DFT results

Calculations on Si: silicon with 1 F, 1 Sb and 1 Si added, structure 3c828b with PBEsol yield an energy change from the start of -0.59 eV.